r2SCAN shifted to the HSE06 gap predicts that Na$_2$PmYS$_4$ (P2/m) has an index of refraction at 589 nm for light polarized perpendicular to the ab-plane of 2.24, a refractive index n along [010] at λ = 589 nm of 2.38 and a refractive index n along [100] at λ = 589 nm of 2.38.
r2SCAN+U shifted to the HSE06 gap predicts that Ag$_2$FeF$_5$ (Immm) has a refractive index n along [100] at λ = 589 nm of 1.70, a refractive index n along [010] at λ = 589 nm of 1.76 and a refractive index n in the crystallographic c direction at λ = 589 nm of 1.78.